Calculated properties

Compound, Symmetry, System, Theory, Remark, Result
Ag₂MgSiO₄, I4̄, -, r2SCAN, doubtful, hole mass (harmonic mean over directions) 2.391 m_e
Co₅Ni₃, Cmmm, +2.25% uniaxial strain parallel to [100], SCAN+rVV10, -, net moment 1.4 μB/atom
MoFe₈, I4/mmm, -, r2SCAN, doubtful, net moment 2.0 μB/atom
β-InSe, P63/mmc, -2% biaxial strain in the (0001) plane, rev-vdW-DF2, -, "energy relative to the unstrained cell 5.881 meV/atom; mean in-plane stress, positive in tension -1.589 GPa"
Rh₃PtCu₄, P2/m, 12 GPa, HSE06, -, density of states within about 0.2 eV of the Fermi level 0.354 states/eV per atom
PtTe2, Pa-3, -, SCAN, doubtful: it includes the strain energy of another functional's geometry, energy relative to the octahedral (1T) structure 171.5 meV/atom
MnFe₅GeGa, Amm2, -, rMS-RPBEl, -, net moment 1.5 μB/atom
TaPtSi, Cmcm, -, HSE06, doubtful: it includes the strain energy of another functional's geometry, energy of formation -0.7 eV/atom
Cs2KVBr6, Fm-3m, spins alternating (001) planes, mTASK, -, net moment 0.0 μB/atom
InYAl₂N₄, P3m1, "+3% (0001) biaxial strain, out-of-plane dimension fixed", PBEsol, doubtful, mean electronic relative permittivity 6.584; long-wavelength refractive index (mean over directions) 2.566
CaEuFe₄Si₄, Cmmm, -, PBEsol, -, net moment 0.9 μB/atom
CuNi₅Al₂, I4/mmm, -, PBEsol, -, volume 11 Å³/atom
PdAgZnIn, F4̄3m, -, RPA@r²SCAN, -, energy of formation -0.3 eV/atom
KMn2H7, Cmmm, -, r2SCAN, -, density 2.770 g/cm³; mean distance to the nearest neighbour 1.841 Å; lattice constant a 5.271 Å; lattice constant b 9.763 Å; lattice constant c 3.635 Å; mean distance from the H site to its first shell of neighbours 1.789 Å
SrPd2O6, P-31m, -, TM, -, calculated band gap 0.0 eV
C₈H₁₀INO, P1̄, -, r²SCAN+D3(BJ)-ATM, doubtful, hole mass (harmonic mean over directions) 4.602 m_e